Computed values

Compound & Space group & Theory & Zn 3d orbital occupancy per atom & Normalized first moment of the occupied Zn 3d projected density of states about the VBM [eV] & Re 5d orbital occupancy per atom & Normalized first moment of the occupied Re 5d projected density of states about the VBM [eV] & O 2p orbital occupancy per atom & Normalized first moment of the occupied O 2p projected density of states about the VBM [eV] \\
\hline
O$_{12}$Re$_2$Sr$_4$Zn & R$\bar{3}$m & DFT (r2SCAN) & 9.9 & -3.83 & 3.8 & -5.15 & 5.0 & -2.34 \\